LDA gives SbSeI (Pnma) a highest zone-centre mode frequency (LO/TO splitting included) of 211 cm^-1.